Task: estimate the LAK on r2SCAN geometries result for an O atom (bonded to 3 Ga; 3.64 Å from the defect) at an O vacancy (charge 0; the missing O was bonded to 3 Ga; nearest metals Ga at 1.6 Å, Ga at 1.7 Å, Ga at 2.3 Å, Ga at 3.2 Å and Ga at 3.3 Å) in amorphous Ga-Zn oxide (Ga:Zn = 5:1) (remark: such values missed their lab check; a learned potential made the glass; includes a lasting rearrangement of the glass).
Answer: quadrupole coupling C_Q of ¹⁷O 4.79 MHz